Computed values

Within PBEsol, La$_2$Ag$_2$ZnCd (P$\bar{3}$m1) is found to have a lowest zone-center optical phonon frequency (negative if imaginary) of 41.82 cm-1.

Mn$_2$AlIn (P4/mmm) was studied in SevenNet-0 (machine-learned potential), where its lowest zone-center optical phonon frequency (negative if imaginary) equals 102.6 cm-1.

RbCrTeO$_6$ (P312) was studied in PBEsol, where its lowest zone-center optical phonon frequency (negative if imaginary) equals 67.91 cm-1.

Within rVV10, C$_{10}$H$_4$Br$_4$N$_2$ (Cc) (at 4 GPa) is found to have a lowest zone-center optical phonon frequency (negative if imaginary) of 47.37 cm-1.

WNi7 (Fm-3m) was studied in PET-OMat-S (machine-learned potential), where its lowest zone-center optical phonon frequency (negative if imaginary) equals 92.77 cm-1.

Within MACE-MPA-0 (machine-learned potential), Fe$_2$Co$_3$Al (P$\bar{3}$m1) is found to have a lowest zone-center optical phonon frequency (negative if imaginary) of 108.7 cm-1.

Rb$_2$GeSe$_2$O$_8$ (R$\bar{3}$m) was studied in PBEsol, where its lowest zone-center optical phonon frequency (negative if imaginary) equals -57.08 cm-1, its mean high-frequency relative permittivity equals 3.560, its n$_{avg}$ (long-wavelength limit, mean over directions) equals 1.887 and its extraordinary minus ordinary refractive index equals -0.155.

In2Al3As3Sb2 (Imm2) was studied in PBEsol, where its lowest zone-center optical phonon frequency (negative if imaginary) equals 33.31 cm-1.

Within PET-OMat-S (machine-learned potential), Mo6W5Ru (Immm) is found to have a lowest zone-center optical phonon frequency (negative if imaginary) of 99.03 cm-1.

Within r2SCAN+D3(BJ), C20H8Cl4N2 (P21/c) (at 2 GPa) is found to have a lowest zone-center optical phonon frequency (negative if imaginary) of 33.33 cm-1.

Within r2SCAN+D3(BJ), C$_4$H$_{12}$Br$_4$CuN$_2$ (C2/c) (at 3 GPa) is found to have a lowest zone-center optical phonon frequency (negative if imaginary) of 38.52 cm-1.

CdBe$_2$HgSe$_4$ (I$\bar{4}$2m) was studied in PET-OMat-S (machine-learned potential), where its lowest zone-center optical phonon frequency (negative if imaginary) equals 51.59 cm-1.

TaRhCoPt (Pmmm) was studied in PBEsol, where its lowest zone-center optical phonon frequency (negative if imaginary) equals 107.2 cm-1.

Within HSE06, LuNi2 Laves phase (Fd-3m) is found to have a lowest zone-center optical phonon frequency (negative if imaginary) of 106.6 cm-1.

Within CHGNet 0.3.0 (machine-learned potential), CuPt-ordered Ga$_2$PAs (at 2 GPa) is found to have a lowest zone-center optical phonon frequency (negative if imaginary) of 52.54 cm-1.

Mn2FePtNi2 (P3m1) was studied in PET-OMat-S (machine-learned potential), where its lowest zone-center optical phonon frequency (negative if imaginary) equals 100.0 cm-1.